Calculated properties

Sc2RhIr (P4/mmm) was studied in r²SCAN, where its partial DOS of Sc 3d states at EF per eV and Sc atom equals 0.15, its partial DOS of Rh 4d states at EF per eV and Rh atom equals 0.22 and its partial DOS of Ir 5d states at EF per eV and Ir atom equals 0.26.

Within r²SCAN, orthorhombic CaInGaSn (#47) is found to have a partial DOS of Ca 3d states at EF per eV and Ca atom of 0.31, a partial DOS of In 5s states at EF per eV and In atom of 0.095, a partial DOS of In 5p states at EF per eV and In atom of 0.27, a partial DOS of Ga 4s states at EF per eV and Ga atom of 0.12, a partial DOS of Ga 4p states at EF per eV and Ga atom of 0.29 and a partial DOS of Sn 5s states at EF per eV and Sn atom of 0.058.

Within r²SCAN, hexagonal ScPt2Ga (#194) is found to have a partial DOS of Sc 3d states at EF per eV and Sc atom of 0.75, a partial DOS of Pt 5d states at EF per eV and Pt atom of 0.22, a partial DOS of Ga 4s states at EF per eV and Ga atom of 0.039 and a partial DOS of Ga 4p states at EF per eV and Ga atom of 0.76.

Within r2SCAN+rVV10, monoclinic Rb3SrCe2S6 (#12) is found to have a partial DOS of Sr 4d states at EF per eV and Sr atom of 0.010, a partial DOS of Ce 5d states at EF per eV and Ce atom of 0.003, a partial DOS of Ce 4f states at EF per eV and Ce atom of 5.37 and a partial DOS of S 3p states at EF per eV and S atom of 0.004.